Calculated properties

Ta₉S (space group Amm2) by r²SCAN+D4 => magnetic moment per atom 0.00 μB/atom
Y₄Hf₆Ga₂N₅ (space group C2/m) by GGA-PBEsol => magnetic moment per atom 0.00 μB/atom
Zr₃CdC₂Te (space group P3m1) by r²SCAN => magnetic moment per atom 0.00 μB/atom
SrBON (space group P2₁/c) by r²SCAN => magnetic moment per atom 0.00 μB/atom
CrHg₈P₁₅ (space group P3m1) by r²SCAN => magnetic moment per atom 0.00 μB/atom
ScVGe (space group P4/nmm) by r²SCAN (remark: the magnetic order is undecided) => magnetic moment per atom 0.21 μB/atom
Cs₄AsO₃ (space group R-3m) by r²SCAN+rVV10 (remark: the magnetic order is undecided) => magnetic moment per atom 0.06 μB/atom
HfTi₂Ru₂Ir (space group P-3m1) by r²SCAN => magnetic moment per atom 0.00 μB/atom